DFT (r2SCAN) gives orthorhombic NiMn2Cr2O8 (Imm2, #44) a largest atomic moment of 2.58 μB, a magnetisation of 0.84 T and a lead of parallel spins over the best other order of -53 meV per magnetic atom.
r2SCAN+rVV10 gives orthorhombic Fe2Te (Cmcm, #63) a density of 6.99 g/cm³, a cohesive energy of 4.11 eV/atom and a states at Fermi level of 0.525 per eV per atom.
DFT (PBE) predicts that monoclinic NaLiNb2O6 (P2/m, #10) has a density of 4.27 g/cm³ and a cohesive energy of 5.98 eV/atom.
r2SCAN+rVV10 predicts that triclinic AlMoCl6 (P-1, #2) has a formation energy of -1.56 eV/atom.
DFT (r2SCAN) gives tetragonal Lu2O2Te (I4/mmm, #139) a bulk modulus of 92 GPa.
r2SCAN+rVV10 predicts that tetragonal NaCaOs4P4 (P4/mmm, #123) has a volume of 15.8 Å³/atom.
DFT (PBE) predicts that cubic La3V4O12 (Im-3, #204) has a shear modulus of 93 GPa and a Young's modulus of 238 GPa.
DFT (r2SCAN) gives monoclinic KPdIrF7 (C2/c, #15) a formation energy of -1.90 eV/atom.
DFT (r2SCAN) gives tetragonal cobalt(IV) oxide (CoO2) (P42/mnm, #136) a theoretical band gap of 0.00 eV.
PBE+U predicts that tetragonal CdMn4O5 (I-4, #82) has a net magnetic moment of 0.00 μB/atom.
hybrid DFT (HSE06) gives CsNaTl2W2O8 (P-3m1) a net magnetic moment of 0.00 μB/atom.
DFT (r2SCAN) predicts that half-Heusler LiMgAs has a volume of 19.5 Å³/atom.